First-principles data

We ran ωB97X-D3(BJ) on TS(IrH(CO)4 + Si2H6 → Ir(SiH3)(CO)4 + SiH4, gas-phase silylation) (on the singlet potential energy surface) and found that its H-Si MBO (additional reactant–reactant bond) is 0.17 and its Hirshfeld fragment charge (first reactant) is 0.40 e.